[HSE06 ΔSCF on r2SCAN+rVV10 geometries] (101) surface of α-cristobalite SiO2 with a single-silanol density of 4.9 nm⁻², surface O atom (bonded to H and Si, and to Mg of the adsorbate; level with the adsorbate-free surface's top heavy atom) beside the adsorbed product of the step O-Mg(C5H5)* + H2O → O-Mg(OH)* + CpH (earlier: MgCp2 binds at O-H and loses Cp as CpH), coverage = 0.61/nm2 (remark: its lab check passed, but had no case like this; the product may have lower forms): O 1s binding energy (referenced to the vacuum level of the adsorbate-free surface, calibrated to one measured line) = 539.96 eV, ΔEB(O 1s) relative to the substrate line = 2.01 eV
[r2SCAN ΔSCF on r2SCAN+rVV10 geometries] hydroxyl-covered wurtzite-type ZnO(0001) bearing 5.6 bridge-bonded OH groups per square nanometer, surface O atom (bonded to H and 2 Zn; accepting an H bond from O; 0.2 Å above the adsorbate-free surface's top heavy atom) beside reacted EtSH (split into C2H5S (on Zn) and H (on O)), coverage = 0.92/nm2 (remark: its lab check passed, but had no case like this; the slab has an unscreened polarization field; the slab's own field lowers the top's lines by roughly 0.2 eV against the substrate's; other products may be lower): O 1s binding energy (referenced to the vacuum level of the adsorbate-free surface, calibrated to one measured line) = 534.80 eV, ΔEB(O 1s) relative to the substrate line = 1.52 eV, initial-state component of the O 1s binding energy shift with respect to the substrate line = 0.45 eV
[r2SCAN ΔSCF on r2SCAN+rVV10 geometries] pristine ruthenium (0001) substrate, O atom (in Cl2MoO; bonded to Mo, and to Ru of the surface) of the adsorbed product of the step MoO2Cl2 → MoOCl2* + O*, coverage = 0.99/nm2 (remark: its lab check passed, but had no case like this; the product may have lower forms): Fermi-referenced O 1s XPS binding energy calibrated to a single measured peak = 530.16 eV
[r2SCAN ΔSCF on r2SCAN+rVV10 geometries] clean α-Al2O3(0001) slab, surface O atom (bonded to 2 Al, and to Si of the adsorbate; 0.2 Å above the adsorbate-free surface's top heavy atom) beside intact adsorbed SiH2I2, coverage = 0.73/nm2 (remark: its lab check passed, but had no case like this; at best metastable, as a reacted form is lower): O 1s binding energy (referenced to the vacuum level of the adsorbate-free surface, calibrated to one measured line) = 537.28 eV, ΔEB(O 1s) relative to the substrate line = 1.95 eV, initial-state component of the O 1s binding energy shift with respect to the substrate line = 1.97 eV, O 1s final-state shift vs. the substrate line = -0.02 eV